First-principles data

With DFT-r2SCAN, we obtain for cubic ordered Mg₀.₇₅Zn₀.₂₅Se (P4̄3m) a formation enthalpy of -1.30 eV per atom.
With DFT-r2SCAN, we obtain for a (0001)-oriented surface of rhombohedral sodium cerium selenide (NaCeSe₂) (R3̄m) a surface energy γ of 0.42 J m⁻².
Calculations on Li2WF6 (P-31m) with r²SCAN+U yield a volume of 10.7 Å³/atom.
With HSEsol, we obtain for orthorhombic lanthanum gallium selenide (La₃GaSe₆) (Cmc2₁) a total magnetic moment per atom of 0.00 μB/atom.